First-principles data

1. strontium gallate (space group Pnma, no. 62), (101)-oriented surface: r2SCAN surface energy σ 1.19 J/m²
2. Bi₈Zr₃Ti₅O₂₈ (space group P1, no. 1), (-112)-oriented surface: r2SCAN surface energy σ 0.77 J/m²
3. CF4 (space group I-43m), (111) surface: r²SCAN+rVV10 surface energy σ 0.08 J/m²
4. YRhC (space group P4₂/mmc, no. 131), (103)-oriented surface: r2SCAN surface energy σ 1.81 J/m²
5. Ge3P5 (space group C2/m), (101) surface: r2SCAN surface energy σ 0.09 J/m²
6. Cs6PtBi2 (space group R-3m), (0001) surface: r2SCAN surface energy σ 0.14 J/m²
7. barium dititanate (space group Cmcm, no. 63), (001)-oriented surface: r2SCAN surface energy σ 0.75 J/m²
8. Sc₃B₃N (space group Cmcm, no. 63), (010)-oriented surface: PBEsol surface energy σ 1.34 J/m²